{"formula": "trigonal NiPtF₆", "sg": "P3̄1c", "xc": "r2SCAN+U", "dE_g/dP [meV/GPa]": 2.5, "theoretical ∂Eg/∂(ln V) [eV]": -0.16, "theoretical volume deformation potential of the minimum direct band gap [eV]": -1.80, "log-log slope of magnetic moment versus volume": -0.04, "bulk modulus B [GPa]": 64.8}
{"formula": "monoclinic ZnAuF₆", "sg": "P2₁/c", "xc": "DFT-r2SCAN", "dE_g/dP [meV/GPa]": 29.6, "theoretical ∂Eg/∂(ln V) [eV]": -0.92, "theoretical volume deformation potential of the minimum direct band gap [eV]": -0.92, "log-log slope of magnetic moment versus volume": -0.22, "bulk modulus B [GPa]": 31.0}
{"formula": "monoclinic GaV₃O₉", "sg": "C2/c", "xc": "DFT-r2SCAN", "dE_g/dP [meV/GPa]": -4.5, "theoretical ∂Eg/∂(ln V) [eV]": 0.19, "theoretical volume deformation potential of the minimum direct band gap [eV]": -0.13, "bulk modulus B [GPa]": 42.6}
{"formula": "triclinic Mg₂MnAsO₆", "sg": "P1", "xc": "r2SCAN+U", "dE_g/dP [meV/GPa]": -2.4, "theoretical ∂Eg/∂(ln V) [eV]": 0.42, "theoretical volume deformation potential of the minimum direct band gap [eV]": 0.51, "log-log slope of magnetic moment versus volume": 0.31, "bulk modulus B [GPa]": 176}
{"formula": "axinite-(Fe) (Ca₂FeAl₂HSi₄BO₁₆)", "xc": "r2SCAN+U", "dE_g/dP [meV/GPa]": 0.5, "theoretical ∂Eg/∂(ln V) [eV]": -0.06, "theoretical volume deformation potential of the minimum direct band gap [eV]": -0.10, "log-log slope of magnetic moment versus volume": -0.01, "bulk modulus B [GPa]": 123}
{"formula": "trigonal ordered AgIn₀.₅Ga₀.₅O₂", "sg": "P3̄m1", "xc": "DFT-r2SCAN", "dE_g/dP [meV/GPa]": 16.0, "theoretical ∂Eg/∂(ln V) [eV]": -2.14, "theoretical volume deformation potential of the minimum direct band gap [eV]": -3.56, "bulk modulus B [GPa]": 134}
{"formula": "monoclinic ordered Cs₁.₅K₀.₅AgSb", "sg": "Pm", "xc": "r2SCAN+rVV10", "dE_g/dP [meV/GPa]": -33.9, "theoretical ∂Eg/∂(ln V) [eV]": 0.60, "theoretical volume deformation potential of the minimum direct band gap [eV]": 0.60, "bulk modulus B [GPa]": 17.7}
{"formula": "orthorhombic CsMoO₂F₃", "sg": "Imma", "xc": "DFT-r2SCAN", "dE_g/dP [meV/GPa]": 16.1, "theoretical ∂Eg/∂(ln V) [eV]": -0.36, "theoretical volume deformation potential of the minimum direct band gap [eV]": -0.41, "bulk modulus B [GPa]": 22.6}
{"formula": "SrCa5Te6", "sg": "C2/m", "xc": "r2SCAN+rVV10", "dE_g/dP [meV/GPa]": -67.6, "theoretical ∂Eg/∂(ln V) [eV]": 2.75, "theoretical volume deformation potential of the minimum direct band gap [eV]": 1.27, "bulk modulus B [GPa]": 40.7}
{"formula": "Zn4ZrTiO8", "sg": "C2/m", "xc": "DFT-r2SCAN", "dE_g/dP [meV/GPa]": 1.3, "theoretical ∂Eg/∂(ln V) [eV]": -0.21, "theoretical volume deformation potential of the minimum direct band gap [eV]": 0.66, "bulk modulus B [GPa]": 166}
{"formula": "RbSr2Nb3O10", "sg": "P4/mmm", "xc": "DFT-r2SCAN", "dE_g/dP [meV/GPa]": -1.7, "theoretical ∂Eg/∂(ln V) [eV]": 0.15, "bulk modulus B [GPa]": 91.9}
{"formula": "orthorhombic SrRh₂O₄", "sg": "Pnma", "xc": "DFT-r2SCAN", "dE_g/dP [meV/GPa]": 10.2, "theoretical ∂Eg/∂(ln V) [eV]": -1.94, "theoretical volume deformation potential of the minimum direct band gap [eV]": -1.97, "bulk modulus B [GPa]": 190}
{"formula": "cubic Ca₄P₆N₁₂S", "sg": "I4̄3m", "xc": "DFT-r2SCAN", "dE_g/dP [meV/GPa]": 31.3, "theoretical ∂Eg/∂(ln V) [eV]": -4.64, "theoretical volume deformation potential of the minimum direct band gap [eV]": -5.50, "bulk modulus B [GPa]": 148}
{"formula": "CdI2-type CoI₂", "xc": "r2SCAN+U+rVV10", "dE_g/dP [meV/GPa]": -49.5, "theoretical ∂Eg/∂(ln V) [eV]": 0.95, "theoretical volume deformation potential of the minimum direct band gap [eV]": 0.99, "log-log slope of magnetic moment versus volume": 0.06, "bulk modulus B [GPa]": 19.2, "experiment": "pressure slope of the gap = -82 meV/GPa (single crystal, 298 K, charge-transfer gap, linear fit under pressure, near-IR absorption edge)"}
{"formula": "Ba3P4O13", "sg": "P-1", "xc": "DFT-r2SCAN", "dE_g/dP [meV/GPa]": 79.6, "theoretical ∂Eg/∂(ln V) [eV]": -3.93, "theoretical volume deformation potential of the minimum direct band gap [eV]": -3.95, "bulk modulus B [GPa]": 49.3}
{"formula": "monoclinic BiVO₄", "sg": "C2/c", "xc": "DFT-r2SCAN", "dE_g/dP [meV/GPa]": -58.7, "theoretical ∂Eg/∂(ln V) [eV]": 2.17, "theoretical volume deformation potential of the minimum direct band gap [eV]": 1.99, "bulk modulus B [GPa]": 37.0, "experiment": "bulk modulus = 150 GPa"}